## Li3CaLuSiN4 in C2/m
DFT-r2SCAN results
formation energy: -1.12 eV per atom

## BaSr2GeO5 in I4/mcm
DFT-HSE06 results
formation energy: -2.60 eV per atom

## Al5As3Se3 in Cm
r2SCAN+rVV10 results
formation energy: -0.76 eV per atom

## Mg3Nb6O11 in P-3m1
DFT-r2SCAN results
formation energy: -2.68 eV per atom

## weberite-type Gd3NbO7 in Cmcm
DFT-r2SCAN results
formation energy: -3.57 eV per atom

## La4Rh7Ga6 in Im-3m
DFT-r2SCAN results
formation energy: -0.80 eV per atom

## ScZrGe2 in Amm2
r2SCAN+rVV10 results
formation energy: -0.91 eV per atom

## TlAgCd2Se4 in I-4
DFT-r2SCAN results
formation energy: -0.50 eV per atom